{"compound": "surface reaction MoO2Br2* → MoOBr2* + O* on silicon-terminated tetragonal MoSi2(112) precovered with 6.5 CH3/nm²", "system": "1.24 nm² cell", "method": "optB88-vdW//rev-vdW-DF2", "remark": "the same calculation in rev-vdW-DF2 missed its lab check on clean surfaces' barriers; the surface itself rearranges; the layer rearranges into a higher form than its reference, and a lower one may exist; it may split as it lands; the layer has a lower arrangement that the search missed; the saddle has no imaginary mode on a rigid slab; may include a further rebuilding of the surface", "activation barrier from the adsorbed reactant [eV]": 0.39}
{"compound": "elementary step Ru(CO)4* → Ru(CO)3* + CO* on Ru(0001) at an H precoverage of 9.8 nm⁻²", "system": "1.02 nm² cell", "method": "optB88-vdW//rev-vdW-DF2", "remark": "the same calculation in rev-vdW-DF2 missed its lab check on clean surfaces' barriers; a ligand is bound by another atom than usual; it may split as it lands", "activation barrier from the adsorbed reactant [eV]": 0.15}
{"compound": "reaction AlH3(N(CH3)3)* → AlH3* + N(CH3)3* on Al-terminated RuAl(100) precovered with 7.4 CO per nm²", "system": "1.07 nm² cell", "method": "r²SCAN+rVV10//rev-vdW-DF2", "remark": "the same calculation in rev-vdW-DF2 missed its lab check on clean surfaces' barriers; only an estimate, as no saddle converged", "activation barrier from the adsorbed reactant [eV]": 1.42, "energy of the transition state relative to the gas-phase reactant [eV]": -1.30, "energy of the transition state less that on the clean surface, both relative to the gas [eV]": 0.14}
{"compound": "CHCHCCHCHCHCC* → CHCHCCCHCHCC* + H* on Rh(100)", "method": "rev-vdW-DF2", "remark": "this method missed its lab check; a much lower path may exist", "activation barrier from the adsorbed reactant [eV]": 1.15}